Th3Si2 (P4/mbm): calculated and measured properties

Lattice constant c: calculated: PBE0 4.131 Å; HSEsol 4.111 Å; r2SCAN+rVV10 4.15 Å; LDA 4.095 Å; RPBE 4.187 Å; PBEsol 4.115 Å; BEEF-vdW 4.163 Å; LAK 4.249 Å; BLYP 4.254 Å; r2SCAN 4.169 Å; PBE 4.16 Å; rVV10 4.193 Å; r2SCAN-L 4.169 Å; HSE06 4.145 Å | experiment: 4.154 Å (tetragonal)
Lattice constant a: calculated: PBEsol 7.748 Å; r2SCAN-L 7.872 Å; rVV10 7.928 Å; PBE0 7.874 Å; LDA 7.701 Å; rev-vdW-DF2 7.825 Å; HSE06+D3 7.741 Å; RPBE 7.886 Å; PBE 7.842 Å; r2SCAN+D4 7.831 Å; B3LYP 7.971 Å; HSE06 7.849 Å; r2SCAN 7.855 Å; SCAN 7.828 Å | experiment: 7.841 Å (tetragonal); 7.835 Å (tetragonal)